DFT results

amorphous InGaZnO4 of low density (5.53 g/cm³), Zn atom (bonded to 4 O; 3.79 Å from the defect) at an O vacancy (charge 0; the missing O was bonded to 2 In and 1 Ga; nearest metals Ga at 1.2 Å, In at 1.8 Å, In at 2.6 Å, Ga at 3.3 Å and Zn at 3.6 Å)
functional: HSE06 on r2SCAN geometries
remark: such values missed their lab check; a learned potential made the glass
zinc-67 quadrupolar coupling C_Q: 24.4 MHz